First-principles data

α-cristobalite SiO2(101) with 4.9 single silanols per nm², reaction O-H* + GeCl4 + NH3 → O-GeCl3* + NH3·HCl (first ligand exchange), 1.63 nm² cell; RPBE//r2SCAN+rVV10 (remark: not checked against measurements); co-adsorption energy of both molecules before reaction (negative if bound) -0.15 eV; reaction energy (from the separated reactants to the adsorbed products, before desorption) -0.23 eV
Ge(111) surface with each topmost Ge atom bonded to one H atom, etch step (*Ge)2GeF2 + HF(g) + HF(g) → (*Ge)GeF3 + *GeH + HF(g) (HF breaking the Ge-Ge back bond, with a second HF as the proton's relay; once the site has reacted with 1 HF), 1.25 nm² supercell; RPBE//r2SCAN+rVV10 (remark: not checked against measurements); co-adsorption energy of both molecules before reaction (negative if bound) -0.39 eV; reaction energy (from the separated reactants to the separated products) 0.25 eV; reaction energy (from the separated reactants to the adsorbed products, before desorption) 0.16 eV; desorption energy of the gaseous product 0.09 eV
β-Si3N4(10-10) with a mixed termination of 4.5 NH2 nm⁻² and 4.5 NH nm⁻², etch step (*N)2Si(OH)2 + H2O(g) + H2O(g) → (*N)Si(OH)3 + *NH + H2O(g) (H2O breaking the Si-N back bond, with a second H2O as the proton's relay; once the site has reacted with 1 H2O), 1.32 nm² supercell; RPBE//r2SCAN+rVV10 (remark: not checked against measurements); co-adsorption energy of both molecules before reaction (negative if bound) -0.60 eV; reaction energy (from the separated reactants to the separated products) 0.36 eV; reaction energy (from the separated reactants to the separated products, at the best site found) -0.02 eV; reaction energy (from the separated reactants to the adsorbed products, before desorption) 0.24 eV
Si(100)-(2×1), with one H on each dimer atom, etch step (*Si)2(*SiH)SiF + HF(g) + H2O(g) → (*Si)(*SiH)SiF2 + *SiH + H2O(g) (HF breaking the Si-Si back bond, with H2O as the proton's relay; doped with As; As in place of a subsurface Si, two bonds from the site), 1.18 nm² cell; rev-vdW-DF2//r2SCAN+rVV10 (remark: not checked against measurements; a state is metallic, and so sensitive to the k-mesh); co-adsorption energy of both molecules before reaction (negative if bound) -0.88 eV; reaction energy (from the separated reactants to the separated products, at the best site found) -0.68 eV
cubic (zinc-blende) ZnS(110) with one H2S per top Zn, 1/3 dissociated as SH + H, etch step *Zn + *SH + HF(g) + H2O(g) → *Zn-F + H2O(g) + H2S(g) (HF turning SH into H2S, with H2O as the proton's relay), surface unit cell of 1.22 nm²; rev-vdW-DF2//r2SCAN+rVV10 (remark: not checked against measurements; the reference surface relaxed to a lower form); co-adsorption energy of both molecules before reaction (negative if bound) -1.08 eV; reaction energy (from the separated reactants to the separated products, at the best site found) 0.15 eV
a-HfO2 with 6.7 OH/nm², etch step *Hf + *OH + HF(g) + HF(g) → *Hf-F + HF(g) + H2O(g) (HF turning OH into H2O, with a second HF as the proton's relay), surface unit cell of 1.19 nm²; r2SCAN+rVV10 (remark: not checked against measurements; one patch of a glass that a learned potential made); co-adsorption energy of both molecules before reaction (negative if bound) -1.54 eV; reaction energy (from the separated reactants to the separated products) 0.49 eV; reaction energy (from the separated reactants to the separated products, at the best site found) -0.75 eV; reaction energy (from the separated reactants to the adsorbed products, before desorption) -1.57 eV
In2O3(111) (bixbyite), fluorinated with 10.1 F atoms per nm², etch step *InF3 + *O + HF(g) + H2O(g) → *InF3-F + *O-H + H2O(g) (HF splitting its H-F bond over InF3 and O, with H2O as the proton's relay), at a site with one In that starts bonded to O at 2.09, O at 2.17, O at 2.29, F at 2.11, F at 2.16 and F at 2.24 Å, 1.78 nm² cell; RPBE//r2SCAN+rVV10 (remark: not checked against measurements; the surface has many forms, and lower ones may exist); co-adsorption energy of both molecules before reaction (negative if bound) -1.04 eV
4H-SiC(0001) surface with each topmost Si atom terminated by one H atom, etch step (*C)2Si(OH)2 + H2O(g) + H2O(g) → (*C)Si(OH)3 + *CH + H2O(g) (H2O breaking the Si-C back bond, with a second H2O as the proton's relay; once the site has reacted with 1 H2O), 0.98 nm² supercell; RPBE//r2SCAN+rVV10 (remark: not checked against measurements; on the hexagonally stacked one of this polytype's two terraces); co-adsorption energy of both molecules before reaction (negative if bound) -0.43 eV; reaction energy (from the separated reactants to the separated products) -0.04 eV; reaction energy (from the separated reactants to the adsorbed products, before desorption) -0.22 eV; desorption energy of the gaseous product 0.17 eV
OH/H-terminated GaAs(110) (OH on every top Ga, H on every top As), etch step *Ga + *OH + HCl(g) + H2O(g) → *Ga-Cl + H2O(g) + H2O(g) (HCl turning OH into H2O, with H2O as the proton's relay), surface unit cell of 1.35 nm²; r2SCAN+rVV10 (remark: not checked against measurements; the surface is metastable, as it has a lower form); co-adsorption energy of both molecules before reaction (negative if bound) -1.16 eV; reaction energy (from the separated reactants to the separated products) -0.43 eV; reaction energy (from the separated reactants to the separated products, at the best site found) -0.80 eV; reaction energy (from the separated reactants to the adsorbed products, before desorption) -1.84 eV